| compound | symmetry | method | result |
|---|---|---|---|
| K5TlF6 | C2/m | r²SCAN | atomic volume 19.3 Å3/atom |
| KMn(CO3)F | P-6c2 | r²SCAN+U | bulk/shear modulus ratio 2.54; longitudinal acoustic velocity 5.15 km s⁻¹; transverse wave speed c_T 2.62 km s⁻¹; mean acoustic wave velocity 2.93 km s⁻¹; T_D 365 K; κ_min 1.0 W/(m K) |
| LiLuSiO4 | Pnma | r²SCAN | electron m* (∥ a) 0.51 m_0; m_e*[010] 0.52 m_0; electron effective mass along c 0.55 m_0 |
| Sc4ZrPt5 | P4/mmm | r²SCAN | DOS at the Fermi level (SOC included) 0.66 per eV per atom; cohesive energy with SOC 5.95 eV per atom |